Calculated properties

Formula	Space group	Case	Functional	Remark	Result
ScYRb$_{2}$S$_{4}$	R$\bar{3}$m, rhombohedral	-	r²SCAN	-	net moment 0.00 μB/atom
RbK2Au3P2	R-3m	-	HSE06	-	theoretical band gap 1.66 eV
RbSb2	C2/m	-	r²SCAN	-	volume 38.8 Å³/atom
Al$_{3}$AgNaSi	P4/nmm, tetragonal	spin-orbit: if heavy	r²SCAN	-	phonon-limited resistivity at 300 K along the best direction 14.00 μΩ cm; ratio of the highest to the lowest resistivity by direction 26.19; phonon-limited resistivity at 77 K by Ziman's formula in r2SCAN, with any correction for spin-orbit coupling 2.75 μΩ cm; rise of the phonon-limited resistivity with temperature at 300 K in r2SCAN, with any correction for spin-orbit coupling 0.382 % per K; Drude lifetime of the electrons at 300 K in r2SCAN, with any correction for spin-orbit coupling 16.0 fs; plasma energy in r2SCAN, with any correction for spin-orbit coupling 3.86 eV
PtCuO$_{2}$	Pmna, orthorhombic	temperature: 300, mass of: Pt, mass: 106.4	Boltzmann equation in r²SCAN+U, with Pt's mass set to 106.4	without scattering by spins	mean lattice thermal conductivity at 300 K by the Boltzmann equation in r2SCAN+U, with one element's mass changed 48.92 W/(m K); lattice thermal conductivity in its best direction at 300 K by the Boltzmann equation in r2SCAN+U, with one element's mass changed 51.58 W/(m K); lattice thermal conductivity in its worst direction at 300 K by the Boltzmann equation in r2SCAN+U, with one element's mass changed 43.91 W/(m K); ratio of the best direction's lattice thermal conductivity to the worst's at 300 K by the Boltzmann equation in r2SCAN+U, with one element's mass changed 1.17; mean lattice thermal conductivity with one isotope of each element at 300 K by the Boltzmann equation in r2SCAN+U, with one element's mass changed 49.98 W/(m K); lattice thermal conductivity along a at 300 K by the Boltzmann equation in r2SCAN+U, with one element's mass changed 51.58 W/(m K)
Th$_{4}$Sm$_{2}$LaN$_{7}$(21$\bar{1}$) slab	P1, triclinic	-	r²SCAN	-	surface energy 1.15 J/m2
vacancy-ordered double perovskite SnCs$_{2}$Cl$_{6}$	-	-	r²SCAN	-	net moment 0.00 μB/atom
HfK$_{2}$Te$_{2}$Cl	P$\bar{3}$m1, trigonal	wavelength: 555, thickness: 200	PBEsol, for the best-conducting or the mean polarisation	-	energy of the lowest plasmon for the best-conducting or the mean polarisation 1.07 eV; photon energy at which transitions between bands give an ε2 of 1 for the best-conducting or the mean polarisation 0.58 eV
MnPo	F-43m	temperature: 300	Boltzmann equation in r²SCAN+rVV10	-	mean width of the phonons, as a share of their frequency, at 300 K by the Boltzmann equation in r2SCAN 2.09 %; share of the lattice thermal conductivity that is tunnelling between modes at 300 K by the Boltzmann equation in r2SCAN 1.27 %
MoLi$_{3}$O$_{4}$	Pc, monoclinic	-	r²SCAN+U	-	largest atomic moment 0.47 μB; magnetisation 0.16 T; lead of parallel spins over the best other order 1 meV per magnetic atom
Mg3BiN	P63/mmc	-	r²SCAN+rVV10	-	density 5.27 g/cm³; cohesive energy 3.10 eV/atom; states at Fermi level 0.155 per eV per atom
Zn$_{2}$HgS$_{3}$(010) slab	Fdd2, orthorhombic	-	r²SCAN	-	ionization energy 6.13 eV